Calculated properties

reaction Rh(EtCp)(chd)* + H* → Rh(chd)* + EtCpH* on Rh(211) precovered with 11.2 H per nm², 1.78 nm² cell, EtCpH: 1-ethylcyclopentadiene, chd: 1,3-cyclohexadiene; optB88-vdW//rev-vdW-DF2 (remark: the same calculation in rev-vdW-DF2 missed its lab check on clean surfaces' barriers; an earlier saddle may be higher); activation barrier with respect to the separately adsorbed reactants 0.67 eV
Ni(CH3CH(CH2)NC(CH3)NCH(CH3)CH3) adsorbed on Ni/Si-terminated NiSi(010) (axes b < a < c); rev-vdW-DF2; maximum C–N bond distance in the adsorbate 1.51 angstrom; adsorbate Ni–N bond length 2.09 angstrom
cubic Y2O3 (space group Ia-3), F on O's site next to Hf on Y's site, charge -2, spin 1, on the Y site with 6 O at a mean 2.28 Å, about C1 symmetry, nucleus: Y with 5 O at 2.26 to 2.34 Å and 1 F at 2.32 Å, 3.69 Å from the atom with the most spin; PBEsol on HSE06 geometries; net spin within the atom's Voronoi cell 0.056 electrons
C adatom on CO-precovered (9.6 per nm²), Si-terminated tetragonal WSi2(112), 1.24 nm² of surface per periodic cell; rev-vdW-DF2 (remark: the surface itself rearranges; the layer rearranges into a lower form than its reference; an adsorbed state may be short-lived; the layer has a lower arrangement that the search missed; the search may have missed a lower arrangement of the layer; may include a further rebuilding of the surface; the layer is metastable); smallest bond length between C of the adsorbate and Si of the surface 1.80 angstrom
amorphous indium gallium oxide with an atomic In:Ga ratio of 2:1, Ga atom (bonded to 4 O; to 5 O without the defect; 2.46 Å from the defect) at an O vacancy holding one H (charge +1; as H on metal; the missing O was bonded to 1 In and 2 Ga; nearest metals Ga at 1.9 Å, Ga at 2.5 Å, In at 2.6 Å, In at 2.9 Å and Ga at 3.6 Å); HSE06 on r²SCAN geometries (remark: such values missed their lab check; a learned potential made the glass); C_Q(⁷¹Ga) 14.1 MHz
palladium (111) surface, bare before adsorption, with 15.3 × 10¹⁴ Cl atoms/cm² adsorbed, removal of one surface atom as PdCl2(g), simulation cell with a 0.79 nm² cross-section parallel to the surface; rev-vdW-DF2//r²SCAN+rVV10 (remark: not checked against measurements; a rebuilt layer, which a real surface needn't reach; an upper bound; its electronic state is in doubt; r2SCAN+rVV10's magnetism here may be an artefact); energy cost of removal at the easiest site found, with any ligands abstracted from the surface 3.56 eV
IrF6(a) → IrF5(a) + F(a) on the Ir(211) surface with a preadsorbed oxygen density of 7.3 atoms/nm², 1.09 nm² of surface per periodic cell; rev-vdW-DF2 (remark: this method missed its lab check on clean surfaces' barriers; the layer rearranges into a higher form than its reference, and a lower one may exist; it binds differently on the clean surface); E_TS(covered) − E_TS(clean), both relative to the gas phase 2.25 eV
B diffusion along the coincidence interface of Rh(111) with Ti-terminated TiN(111), matched at 16:13 surface cells, rotated by 13.9°, TiN strained by -0.4% and -0.4%; PBEsol (remark: the same calculation in r2SCAN missed its lab check; an idealized interface); energy of B in the substitutional position above its ground-state configuration there 1.02 eV; interstitial B energy relative to the most stable B site there 0.00 eV